DFT results

trigonal strontium ruthenium iron oxide SrRuFeO₆ (space group P312), (112̄0) slab, 5.0 Å thick film | PBEsol+SOC | net spin moment: 0.44 μ_B/atom
Hf3VS2Se6 (space group Cm), sheet, 2 layers | DFT (LDA) | net spin moment: 0.09 μ_B/atom
tetragonal Mn-Ni-Zn compound MnNiZn₆ (space group P4/mmm) | DFT-PBEsol | net spin moment: 0.35 μ_B/atom
trigonal Cl₆GeKV (space group P312) | DFT-PBEsol | net spin moment: 0.22 μ_B/atom
orthorhombic Co-Pt-Ni compound CoPt₆Ni₅ (space group Cmmm), (010) slab, 11.4 Å thick film | DFT-PBEsol | net spin moment: 0.64 μ_B/atom
rhombohedral silver copper fluoride AgCuF₆ (space group R3̄), (101̄0) slab, 6.1 Å thick film | r²SCAN+rVV10 | net spin moment: 0.12 μ_B/atom
Fe2Ge (space group P-62m), (10-10) surface, 22.8 Å film | DFT-r2SCAN | net spin moment: 1.58 μ_B/atom
tetragonal terbium vanadate (space group I4₁/amd) | HISS | net spin moment: 1.00 μ_B/atom